Simulation summary

crystal	symmetry	system	method	remark	result
monoclinic yttrium rhodium silicide (Y₂RhSi₂)	No. 12	neutral Vac_Rh, vs. pure elements, 30 atoms/cell	HSE	doubtful: it includes the strain energy of another functional's geometry	energy of formation 3.23 eV
rhombohedral vanadium tungsten germanide (V₃W₃Ge₂)	No. 155	(101̄0) surface plane, t_film = 3.9 Å	r²SCAN	-	average nearest-neighbor distance 2.459 angstrom; separation of the film's two opposite outermost atomic planes 2.554 angstrom; smallest interatomic separation 2.367 angstrom
rhombohedral vanadium tin oxide (VSnO₂)	No. 166	-	CHGNet 0.3.0 (machine-learned potential)	-	elastic stiffness c11 -194.9 GPa; elastic stiffness c12 395.7 GPa; elastic stiffness c13 57.50 GPa; elastic stiffness c33 158.9 GPa; elastic stiffness c44 7.22 GPa
(101)-oriented tetragonal Ta-Ir compound TaIr surface	No. 141	t_film = 10.6 Å	DFT-LDA	-	density of states within about 0.2 eV of the Fermi energy 0.828 states/eV per atom
(001)-oriented monoclinic HfTlSe₂Cl surface	No. 11	t_film = 8.5 Å	r2SCAN+rVV10	-	ionization energy 5.94 eV
monoclinic strontium silver chromium selenide (SrAgCrSe₃)	No. 11	Br_Se (next to 3 Ag and 1 Cr), x_Br = 16.7%	PBEsol+DMFT	-	largest long-lived d-shell local moment in the paramagnetic state 3.972 μ_B; maximum instantaneous local moment of a d shell 4.076 μ_B
(100)-oriented orthorhombic Ti-Pd-Al compound Ti₃PdAl₂ surface	No. 65	t_film = 7.6 Å	HLE17	-	density of states within about 0.2 eV of the Fermi energy 1.515 states/eV per atom
cubic Ti-Pd-Ni-Sn compound TiPdNiSn	No. 216	neutral Vac_Pd, periodic cell with 32 atoms	HSE	-	density of states within about 0.4 eV of the Fermi energy 0.414 states/eV per atom